Simulation summary

Calculations on an In atom (bonded to 5 O; 2.69 Å from the defect) at interstitial H (charge -1; as a hydroxyl; nearest metals In at 2.7 Å, In at 2.7 Å, In at 2.7 Å, Ga at 2.8 Å and In at 3.2 Å) in amorphous indium-gallium oxide (3:1 In:Ga) with r2SCAN (remark: not checked against measurements; a learned potential made the glass; metals trap two of the electrons, and in HSE06 such forms are almost never as stable as charge +1; includes a lasting rearrangement of the glass; without the cell's charged background, about 0.2 eV higher per unit of positive charge; with the core hole its sign may differ) yield an initial-state In 1s binding-energy shift (relative to its element's mean in the defect-free film) of -0.07 eV and an initial-state In 1s binding-energy shift (relative to the same atom without the defect) of 0.12 eV.
Calculations on an In atom (bonded to 6 O; 3.20 Å from the defect) at an O vacancy holding one H (charge +1; as H on metal; the missing O was bonded to 2 Ga and 1 Zn; nearest metals Ga at 1.8 Å, Zn at 2.1 Å, Ga at 2.3 Å, Zn at 2.9 Å and In at 3.2 Å) in amorphous In-Ga-Zn oxide (In:Ga:Zn = 2:1:2) with r2SCAN (remark: not checked against measurements; a learned potential made the glass; without the cell's charged background, about 0.2 eV higher per unit of positive charge; with the core hole its sign may differ) yield an initial-state In 1s binding-energy shift (relative to its element's mean in the defect-free film) of 0.04 eV and an initial-state In 1s binding-energy shift (relative to the same atom without the defect) of -0.03 eV.
With r2SCAN, we obtain for an In atom (neighbours O at 2.09, 2.16, 2.16, 2.18, 2.18 and 2.52 Å; nearest metal Ga at 3.06 Å) in a-InGaZnO4 (low density, 5.53 g/cc) (defect-free, melt-quenched sample 6) (remark: not checked against measurements; a learned potential made the glass) an initial-state In 1s binding-energy shift (relative to its element's mean in the defect-free film) of -0.05 eV.
With r2SCAN, we obtain for an In atom (bonded to 5 O; to 6 O without the defect; 2.56 Å from the defect) at an O vacancy (charge 0; the missing O was bonded to 4 In; nearest metals In at 1.9 Å, In at 2.0 Å, In at 2.6 Å, In at 2.6 Å and In at 3.6 Å) in amorphous In-Ga-Zn oxide (In:Ga:Zn = 3:1:1) (remark: not checked against measurements; a learned potential made the glass; with the core hole its sign may differ) an initial-state In 1s binding-energy shift (relative to its element's mean in the defect-free film) of 0.21 eV and an initial-state In 1s binding-energy shift (relative to the same atom without the defect) of 0.18 eV.
With r2SCAN, we obtain for an In atom (bonded to 5 O; 3.61 Å from the defect) at interstitial H (charge +1; as a hydroxyl; nearest metals Zn at 2.2 Å, Zn at 2.5 Å, Zn at 2.5 Å, In at 2.7 Å and Zn at 3.1 Å) in a-In–Ga–Zn–O with cation ratio In:Ga:Zn = 1:1:2 (remark: not checked against measurements; a learned potential made the glass; without the cell's charged background, about 0.2 eV higher per unit of positive charge; with the core hole its sign may differ) an initial-state In 1s binding-energy shift (relative to its element's mean in the defect-free film) of 0.39 eV and an initial-state In 1s binding-energy shift (relative to the same atom without the defect) of 0.05 eV.
Calculations on an In atom (bonded to 4 O; 2.70 Å from the defect) at interstitial H (charge -1; as a hydroxyl; nearest metals Zn at 2.3 Å, Zn at 2.4 Å, In at 2.7 Å, In at 2.7 Å and In at 3.1 Å) in a-In–Ga–Zn–O with cation ratio In:Ga:Zn = 5:1:6 with r2SCAN (remark: not checked against measurements; a learned potential made the glass; metals trap two of the electrons, and in HSE06 such forms are almost never as stable as charge +1; includes a lasting rearrangement of the glass; without the cell's charged background, about 0.2 eV higher per unit of positive charge; with the core hole its sign may differ) yield an initial-state In 1s binding-energy shift (relative to its element's mean in the defect-free film) of -0.06 eV and an initial-state In 1s binding-energy shift (relative to the same atom without the defect) of -0.10 eV.
Calculations on an In atom (bonded to 5 O; to 6 O without the defect; 2.27 Å from the defect) at an O vacancy (charge +2; the missing O was bonded to 2 In, 1 Ga and 1 Zn; nearest metals Zn at 2.0 Å, In at 2.3 Å, In at 2.4 Å, Ga at 2.5 Å and Ga at 2.7 Å) in a-In–Ga–Zn–O with cation ratio In:Ga:Zn = 4:2:3 with r2SCAN (remark: not checked against measurements; a learned potential made the glass; without the cell's charged background, about 0.2 eV higher per unit of positive charge; with the core hole its sign may differ) yield an initial-state In 1s binding-energy shift (relative to its element's mean in the defect-free film) of 0.39 eV and an initial-state In 1s binding-energy shift (relative to the same atom without the defect) of 0.33 eV.
With r2SCAN, we obtain for an In atom (bonded to 5 O; 3.89 Å from the defect) at an O vacancy holding one H (charge -1; as H on metal; the missing O was bonded to 4 In; nearest metals In at 2.0 Å, In at 2.1 Å, In at 2.2 Å, In at 2.8 Å and Ga at 3.3 Å) in amorphous indium-gallium oxide (1:2 In:Ga) (remark: not checked against measurements; a learned potential made the glass; metals trap two of the electrons, and in HSE06 such forms are almost never as stable as charge +1; without the cell's charged background, about 0.2 eV higher per unit of positive charge; with the core hole its sign may differ) an initial-state In 1s binding-energy shift (relative to its element's mean in the defect-free film) of -0.17 eV and an initial-state In 1s binding-energy shift (relative to the same atom without the defect) of -0.16 eV.
Calculations on an In atom (bonded to 6 O; 3.80 Å from the defect) at an O vacancy holding one H (charge +1; as H on metal; the missing O was bonded to 2 In and 2 Zn; nearest metals Zn at 2.0 Å, In at 2.2 Å, In at 2.2 Å, Zn at 2.5 Å and Zn at 3.5 Å) in a-In–Ga–Zn–O with cation ratio In:Ga:Zn = 2:1:1 with r2SCAN (remark: not checked against measurements; a learned potential made the glass; without the cell's charged background, about 0.2 eV higher per unit of positive charge; with the core hole its sign may differ) yield an initial-state In 1s binding-energy shift (relative to its element's mean in the defect-free film) of 0.03 eV and an initial-state In 1s binding-energy shift (relative to the same atom without the defect) of 0.15 eV.
Calculations on an In atom (bonded to 5 O; 2.58 Å from the defect) at interstitial H (charge +1; as a hydroxyl; nearest metals Zn at 2.2 Å, Zn at 2.4 Å, Zn at 2.5 Å, In at 2.6 Å and In at 2.7 Å) in amorphous indium-zinc oxide (1:1 In:Zn) with r2SCAN (remark: not checked against measurements; a learned potential made the glass; includes a lasting rearrangement of the glass; without the cell's charged background, about 0.2 eV higher per unit of positive charge; with the core hole its sign may differ) yield an initial-state In 1s binding-energy shift (relative to its element's mean in the defect-free film) of 0.05 eV and an initial-state In 1s binding-energy shift (relative to the same atom without the defect) of 0.00 eV.
Calculations on an In atom (with a share of the trapped electrons; neighbours O at 2.15, 2.16, 2.16, 2.33 and 2.37 Å; nearest metal Zn at 2.76 Å; 2.1 Å from the defect) at an O vacancy (charge 0; the missing O was bonded to 2 In and 2 Zn; nearest metals Zn at 1.7 Å, In at 1.8 Å, In at 2.1 Å, Zn at 2.9 Å and Zn at 3.5 Å) in amorphous In-Zn oxide (In:Zn = 1:2) with r2SCAN (remark: not checked against measurements; a learned potential made the glass; it may ionize in a larger cell; with the core hole its sign may differ) yield an initial-state In 1s binding-energy shift (relative to its element's mean in the defect-free film) of 0.29 eV and an initial-state In 1s binding-energy shift (relative to the same atom without the defect) of 0.42 eV.
With r2SCAN, we obtain for an In atom (bonded to 6 O; to 5 O without the defect; 2.98 Å from the defect) at interstitial H (charge +1; as a hydroxyl; nearest metals In at 2.5 Å, In at 2.5 Å, In at 3.0 Å, In at 3.0 Å and In at 3.0 Å) in a-In–Ga–Zn–O with cation ratio In:Ga:Zn = 5:1:3 (remark: not checked against measurements; a learned potential made the glass; without the cell's charged background, about 0.2 eV higher per unit of positive charge; with the core hole its sign may differ) an initial-state In 1s binding-energy shift (relative to its element's mean in the defect-free film) of -0.39 eV and an initial-state In 1s binding-energy shift (relative to the same atom without the defect) of -0.01 eV.
With r2SCAN, we obtain for an In atom (bonded to 5 O; 3.16 Å from the defect) at an O vacancy holding one H (charge -1; as H on metal; the missing O was bonded to 3 In and 1 Zn; nearest metals In at 1.8 Å, In at 2.0 Å, Zn at 2.1 Å, In at 3.2 Å and In at 3.4 Å) in amorphous indium-zinc oxide (2:1 In:Zn) (remark: not checked against measurements; a learned potential made the glass; it may ionize in a larger cell; metals trap two of the electrons, and in HSE06 such forms are almost never as stable as charge +1; includes a lasting rearrangement of the glass; without the cell's charged background, about 0.2 eV higher per unit of positive charge; with the core hole its sign may differ) an initial-state In 1s binding-energy shift (relative to its element's mean in the defect-free film) of -0.08 eV and an initial-state In 1s binding-energy shift (relative to the same atom without the defect) of 0.04 eV.
With r2SCAN, we obtain for an In atom (bonded to 5 O; 2.66 Å from the defect) at interstitial H (charge -1; as a hydroxyl; nearest metals Zn at 2.5 Å, Zn at 2.5 Å, Zn at 2.6 Å, In at 2.7 Å and In at 2.7 Å) in a-In–Ga–Zn–O with cation ratio In:Ga:Zn = 2:1:3 (remark: not checked against measurements; a learned potential made the glass; metals trap two of the electrons, and in HSE06 such forms are almost never as stable as charge +1; includes a lasting rearrangement of the glass; without the cell's charged background, about 0.2 eV higher per unit of positive charge; with the core hole its sign may differ) an initial-state In 1s binding-energy shift (relative to its element's mean in the defect-free film) of -0.01 eV and an initial-state In 1s binding-energy shift (relative to the same atom without the defect) of 0.07 eV.
With r2SCAN, we obtain for an In atom (bonded to 6 O; to 5 O without the defect; 2.54 Å from the defect) at interstitial H (charge +1; as a hydroxyl; nearest metals In at 2.5 Å, In at 2.7 Å, In at 2.7 Å, In at 2.7 Å and Zn at 2.7 Å) in amorphous In-Ga-Zn oxide (In:Ga:Zn = 2:2:1) (remark: not checked against measurements; a learned potential made the glass; includes a lasting rearrangement of the glass; without the cell's charged background, about 0.2 eV higher per unit of positive charge; with the core hole its sign may differ) an initial-state In 1s binding-energy shift (relative to its element's mean in the defect-free film) of -0.15 eV and an initial-state In 1s binding-energy shift (relative to the same atom without the defect) of -0.11 eV.
With r2SCAN, we obtain for an In atom (bonded to 5 O; 3.85 Å from the defect) at interstitial H (charge -1; as H on metal; nearest metals In at 1.8 Å, In at 2.1 Å, Zn at 2.6 Å, Ga at 3.1 Å and In at 3.2 Å) in a-In–Ga–Zn–O with cation ratio In:Ga:Zn = 3:1:2 (remark: not checked against measurements; a learned potential made the glass; usually not the lowest form at this charge; without the cell's charged background, about 0.2 eV higher per unit of positive charge; with the core hole its sign may differ) an initial-state In 1s binding-energy shift (relative to its element's mean in the defect-free film) of 0.05 eV and an initial-state In 1s binding-energy shift (relative to the same atom without the defect) of -0.15 eV.
With r2SCAN, we obtain for an In atom (with a share of the trapped electrons; neighbours O at 2.05, 2.20, 2.30 and 2.50 Å; nearest metal In at 2.90 Å; 3.86 Å from the defect) at interstitial H (charge -1; as a hydroxyl; nearest metals In at 2.7 Å, In at 2.9 Å, In at 2.9 Å, In at 3.0 Å and In at 3.2 Å) in amorphous In2O3 (remark: not checked against measurements; a learned potential made the glass; the structure isn't a minimum in HSE06; it may ionize in a larger cell; metals trap two of the electrons, and in HSE06 such forms are almost never as stable as charge +1; includes a lasting rearrangement of the glass; without the cell's charged background, about 0.2 eV higher per unit of positive charge; with the core hole its sign may differ) an initial-state In 1s binding-energy shift (relative to its element's mean in the defect-free film) of 0.29 eV and an initial-state In 1s binding-energy shift (relative to the same atom without the defect) of 0.08 eV.
With r2SCAN, we obtain for an In atom (bonded to 5 O; 2.99 Å from the defect) at interstitial H (charge -1; as H on metal; nearest metals In at 1.9 Å, In at 1.9 Å, In at 2.8 Å, In at 3.0 Å and In at 3.3 Å) in amorphous indium-gallium oxide (2:1 In:Ga) (remark: not checked against measurements; a learned potential made the glass; usually not the lowest form at this charge; includes a lasting rearrangement of the glass; without the cell's charged background, about 0.2 eV higher per unit of positive charge; with the core hole its sign may differ) an initial-state In 1s binding-energy shift (relative to its element's mean in the defect-free film) of -0.11 eV and an initial-state In 1s binding-energy shift (relative to the same atom without the defect) of -0.18 eV.
With r2SCAN, we obtain for an In atom (bonded to 4 O and 1 H; to 5 O without the defect; 1.97 Å from the defect) at an O vacancy holding one H (charge -1; as H on metal; the missing O was bonded to 3 In; nearest metals In at 1.6 Å, In at 2.1 Å, Ga at 3.1 Å, In at 3.5 Å and In at 3.6 Å) in amorphous In-Ga oxide (In:Ga = 1:1) (remark: not checked against measurements; a learned potential made the glass; it may ionize in a larger cell; metals trap two of the electrons, and in HSE06 such forms are almost never as stable as charge +1; without the cell's charged background, about 0.2 eV higher per unit of positive charge; with the core hole its sign may differ) an initial-state In 1s binding-energy shift (relative to its element's mean in the defect-free film) of 0.30 eV and an initial-state In 1s binding-energy shift (relative to the same atom without the defect) of 0.29 eV.
With r2SCAN, we obtain for an In atom (bonded to 6 O; to 5 O without the defect; 2.76 Å from the defect) at interstitial H (charge -1; as a hydroxyl; nearest metals Zn at 2.5 Å, Ga at 2.6 Å, In at 2.8 Å, In at 2.9 Å and In at 3.0 Å) in a-In–Ga–Zn–O with cation ratio In:Ga:Zn = 2:3:1 (remark: not checked against measurements; a learned potential made the glass; metals trap two of the electrons, and in HSE06 such forms are almost never as stable as charge +1; includes a lasting rearrangement of the glass; without the cell's charged background, about 0.2 eV higher per unit of positive charge; with the core hole its sign may differ) an initial-state In 1s binding-energy shift (relative to its element's mean in the defect-free film) of -0.32 eV and an initial-state In 1s binding-energy shift (relative to the same atom without the defect) of -0.42 eV.
Calculations on an In atom (bonded to 4 O; to 5 O without the defect; 2.54 Å from the defect) at an O vacancy (charge +2; the missing O was bonded to 4 In; nearest metals In at 2.1 Å, In at 2.4 Å, In at 2.6 Å, In at 2.6 Å and Zn at 3.4 Å) in amorphous In-Ga-Zn oxide (In:Ga:Zn = 10:1:1) with r2SCAN (remark: not checked against measurements; a learned potential made the glass; without the cell's charged background, about 0.2 eV higher per unit of positive charge; with the core hole its sign may differ) yield an initial-state In 1s binding-energy shift (relative to its element's mean in the defect-free film) of 0.67 eV and an initial-state In 1s binding-energy shift (relative to the same atom without the defect) of 0.31 eV.
Calculations on an In atom (bonded to 5 O; 3.82 Å from the defect) at an O vacancy (charge +2; the missing O was bonded to 3 Ga; nearest metals Ga at 1.7 Å, Ga at 2.1 Å, Ga at 2.2 Å, Ga at 2.4 Å and Ga at 3.2 Å) in amorphous indium-gallium oxide (1:5 In:Ga) with r2SCAN (remark: not checked against measurements; a learned potential made the glass; without the cell's charged background, about 0.2 eV higher per unit of positive charge; with the core hole its sign may differ) yield an initial-state In 1s binding-energy shift (relative to its element's mean in the defect-free film) of 0.42 eV and an initial-state In 1s binding-energy shift (relative to the same atom without the defect) of 0.10 eV.
Calculations on an In atom (bonded to 5 O; 3.09 Å from the defect) at interstitial H (charge -1; as H on metal; nearest metals In at 1.9 Å, In at 2.0 Å, Ga at 2.8 Å, In at 3.0 Å and In at 3.1 Å) in a-In–Ga–Zn–O with cation ratio In:Ga:Zn = 4:1:1 with r2SCAN (remark: not checked against measurements; a learned potential made the glass; usually not the lowest form at this charge; without the cell's charged background, about 0.2 eV higher per unit of positive charge; with the core hole its sign may differ) yield an initial-state In 1s binding-energy shift (relative to its element's mean in the defect-free film) of -0.12 eV and an initial-state In 1s binding-energy shift (relative to the same atom without the defect) of 0.04 eV.
With r2SCAN, we obtain for an In atom (neighbours O at 2.01, 2.12, 2.17, 2.40 and 2.51 Å; nearest metal Zn at 3.13 Å; 2.28 Å from the defect) at an O vacancy (charge +2; the missing O was bonded to 1 In and 2 Zn; nearest metals In at 2.3 Å, Zn at 2.6 Å, Zn at 2.9 Å, Zn at 2.9 Å and Zn at 3.1 Å) in amorphous In-Ga-Zn oxide (In:Ga:Zn = 1:3:6) (remark: not checked against measurements; a learned potential made the glass; without the cell's charged background, about 0.2 eV higher per unit of positive charge; with the core hole its sign may differ) an initial-state In 1s binding-energy shift (relative to its element's mean in the defect-free film) of 0.90 eV and an initial-state In 1s binding-energy shift (relative to the same atom without the defect) of 0.78 eV.